Simulation summary

| formula | symmetry | case | method | remark | calculated band gap [eV] |
|---|---|---|---|---|---|
| PtPdPb4 | P4/mmm | - | SCAN | - | 0.0 |
| Fe6In2SnPb3 | Imm2, No. 44 | - | HSE12 | not the ground state | 0.0 |
| Ba2NbMoO6 | Fm-3m, No. 225 | at p = 5 GPa | r2SCAN | not the ground state | 0.0 |
| TaAlW2Mo2 | I4/mmm, No. 139 | - | PBEsol | - | 0.0 |
| PdTl6 | P4/mmm, No. 123 | - | HSE12s+SOC | - | 0.0 |
| CH3N3O2S | P-1, No. 2 | ε_[001] = +3%, uniaxial | vdW-DF3-opt1 | - | 4.3 |
| C8H6BrN3O2 | P-1, No. 2 | under biaxial strain of +1.2% in the (001) plane | DD-r²SCANH | - | 5.4 |
| Ti3MoSi4 | Pmmm, No. 47 | under biaxial strain of +3% in the (001) plane | r2SCAN | - | 0.0 |
| KInS2 | C2, No. 5 | - | r²SCAN0 | - | 4.3 |
| PdNbSe | P213, No. 198 | in the unit cell of PdSbSe | r2SCAN | - | 0.0 |
| SnSeTe | Immm, No. 71 | at p = 4.5 GPa | optB86b-vdW | - | 0.0 |
| stannite-type CuMn2InSe4 | I-42m, No. 121 | - | PBEsol | - | 0.8 |
| K3RbPbP2 | R3m | - | HSE06 | - | 0.0 |
| GeSi10C3 | R3m | - | r²SCAN+rVV10 | - | 0.0 |
| BeMnO2 | I-42d, No. 122 | - | DD-r²SCANH | not the ground state | 3.7 |
| Pd8Zn2P | C2/m, No. 12 | - | PBEsol | - | 0.0 |
| Cs2Rb2KCuAs2 | R-3m, No. 166 | in the unit cell of Cs2Rb2KCuSb2 | HSE06 | - | 0.6 |
| LaCoSb | I41md, No. 109 | - | HSE06 | doubtful: it relaxed to a cell whose proportions differ from the given one's by over 8% | 0.0 |
| Na3TaF8 | C2/c, No. 15 | under biaxial strain of -1% in the (100) plane | HSE06 | - | 7.1 |
| Ni5PdIn2 | I4/mmm, No. 139 | - | PBEsol+SOC | - | 0.0 |
| Sc2CdGeO5 | P3m1, No. 156 | - | HSE06 | - | 2.4 |
| Cs2Ag2ZrSe4 | C2 | - | vdW-DF-C09 | - | 0.2 |
| Sn2HfS4Se2 | C2/m, No. 12 | - | PBEsol | - | 0.2 |
| Sc6SnGeS4 | C2/m, No. 12 | - | HISS | - | 0.0 |